First-principles data

r2SCAN+rVV10 predicts that the oxygen dangling bond (two aluminum neighbors) with added hydrogen close to the interface of amorphous Al$_{2}$O$_{3}$ on single-layer WSe$_{2}$ (1.3 Å deep in a-Al$_{2}$O$_{3}$, measured from interface 1) (remark: one site in one model; the defect moves or rebonds away from this site; a lower structure may be missing; not checked against measurements) has a binding energy (positive if bound) relative to interstitial H 4.8 Å into the amorphous Al2O3 (Fermi level at the VBM of monolayer WSe2) of 0.69 eV, a binding energy (positive if bound) relative to interstitial H 4.8 Å into the amorphous Al2O3 (Fermi level at mid-gap of monolayer WSe2) of 0.69 eV and a binding energy (positive if bound) relative to interstitial H 4.8 Å into the amorphous Al2O3 (Fermi level at the CBM of monolayer WSe2) of 0.45 eV.